Simulation summary

| compound | method | remark | energy of reaction with all species adsorbed separately [eV] |
|---|---|---|---|
| elementary step *IrCl(CO)3 + *BH2 → *Ir(CO)3 + *BH2Cl on the Ir(111) surface | RPBE//rev-vdW-DF2 | this method puts whole depositions too far uphill | -0.36 |